Calculated properties

| formula | space group | theory | result |
|---|---|---|---|
| triclinic CsBi₂Br₇ | P1̄ | r²SCAN+rVV10 | elastic stiffness C44 7.7 GPa; elastic stiffness C55 8.1 GPa; elastic stiffness C66 6.7 GPa; elastic stiffness C14 0.6 GPa; elastic stiffness C15 0.3 GPa; elastic stiffness C16 0.6 GPa |
| orthorhombic TbRhO₃ | Pnma | r2SCAN meta-GGA | elastic stiffness C11 376 GPa; elastic stiffness C12 156 GPa; elastic stiffness C13 201 GPa; elastic stiffness C22 319 GPa; elastic stiffness C23 126 GPa; elastic stiffness C33 265 GPa |